Computed values

Ga2B2N3P (Pmm2), P = 2 GPa | rev-vdW-DF2 (remark: doubtful) | directionally averaged hole effective mass (harmonic mean) 1.177 m_0
CdHgZn2S4 (P3m1) | PBEsol | directionally averaged hole effective mass (harmonic mean) 0.304 m_0 | modulus of rigidity (Hill average) 22.76 GPa | polycrystalline Young's modulus (Hill) 61.36 GPa | elastic stiffness c11 94.29 GPa | elastic stiffness c12 52.39 GPa
Sr2HfZrO6 (Pmm2) | PBEsol (remark: doubtful) | directionally averaged hole effective mass (harmonic mean) 1.367 m_0
Sn2S3Se (Pm) | r²SCAN+rVV10 | directionally averaged hole effective mass (harmonic mean) 0.698 m_0
NaAlSi2O6 jadeite, -0.75% (001) biaxial strain | PBE | directionally averaged hole effective mass (harmonic mean) 2.790 m_0 | strain energy 1.099 meV/atom | mean in-plane stress (negative in compression) -1.972 GPa
HfZr3O8 (Amm2), -1% biaxial strain in the (001) plane | PBE (remark: doubtful) | directionally averaged hole effective mass (harmonic mean) 1.261 m_0
Cs2SrV4O12 (P4/mmm) | GLLB-SC (remark: doubtful) | directionally averaged hole effective mass (harmonic mean) 3.720 m_0
ScInNb2O8 (P2), +1.5% shear strain between [001] and [010] | PBEsol (remark: doubtful) | directionally averaged hole effective mass (harmonic mean) 2.453 m_0